Computed values

Sc2MgRh4Ga (space group R-3m, #166) | r2SCAN | unscreened intraband plasma energy 4.35 eV | lowest plasmon excitation energy 12.94 eV | plasmonic quality factor −ε1/ε2 at 633 nm 0.32 | percentage of solar radiation absorbed by an opaque slab 42 % | T_vis of a 10 nm film 34 % | hyperbolic window width 0.00 eV
C12H19BiN2O4S (space group Pc, #7) | r²SCAN+rVV10 | E above hull 185 meV per atom | cohesive energy per atom 4.47 eV atom⁻¹ | crystallographic density Dx 2.08 g/cc | E_form (SOC) -0.274 eV atom⁻¹
SnNbF6 (space group C2/m, #12) | r2SCAN | formation enthalpy -2.87 eV atom⁻¹
ZrRhGe2 (space group Pbam, #55) | r2SCAN | ε2 at 0.5 eV excluding the intraband (Drude) term 67 | ε2 at 0.75 eV excluding the intraband (Drude) term 38 | ε2 at 1 eV excluding the intraband (Drude) term 34 | ε2 at 1.25 eV excluding the intraband (Drude) term 26 | ε2 at 1.5 eV excluding the intraband (Drude) term 18 | ε2 at 2 eV excluding the intraband (Drude) term 19
Cs2PbCe2Se6 (space group C2/m, #12) | r²SCAN+rVV10 | dNN(Ce–Se) 2.86 Å | dNN(Pb–Se) 3.07 Å | dNN(Cs–Se) 3.59 Å
Ca3Au4Si2 (space group C2/m, #12) | r2SCAN (remark: metallic, and in good metals electrons carry most of the heat) | B/G 2.30 | longitudinal sound velocity 3.66 km/s | transverse elastic wave velocity vt 1.92 km/s | average speed of sound 2.15 km/s | Debye temperature θD 227 K | theoretical minimum κL 0.53 W/m-K
YRh2IrC (space group P4/mmm, #123), 193Ir Mössbauer spectrum | r2SCAN | isomer shift (IS) at the Ir site relative to Ir metal -0.23 mm/s
Ga3AlBr6 (space group Cmc2_1, #36) | r²SCAN+rVV10 | dNN(Al–Br) 2.29 Å | dNN(Ga–Br) 2.74 Å
Sr3TeSe2 (space group P-3m1, #164) | r²SCAN + SOC | spin splitting of the valence band 0.00 meV | VB spin-splitting coefficient α 0.00 eV Å | conduction-band spin splitting Δc 0.00 meV | CB spin-splitting coefficient α 0.00 eV Å
C15H10Cl2N2O2 (space group P-1, #2) | r²SCAN+rVV10 | electron DOS effective mass 6.3 m_e | conduction-band effective DOS at 300 K 4e+20 per cm³ | splitting between the lowest and second-lowest conduction bands 0.00 eV | effective mass (holes) 3.7 m_e | hole DOS effective mass 7.5 m_e | VB effective density of states at 300 K 5.2e+20 per cm³
Y2Ni2Ga7Ge (space group I4mm, #107) | r2SCAN | Y 4d contribution to N(EF) in states per eV per Y atom 0.39 | Ni 3d contribution to N(EF) in states per eV per Ni atom 0.35 | Ga 4s contribution to N(EF) in states per eV per Ga atom 0.052 | Ga 4p contribution to N(EF) in states per eV per Ga atom 0.19 | Ge 4s contribution to N(EF) in states per eV per Ge atom 0.088 | Ge 4p contribution to N(EF) in states per eV per Ge atom 0.28
Ru4IrGa5 (space group P4/mmm, #123) | r2SCAN | cell volume per atom 13.5 Å^3/atom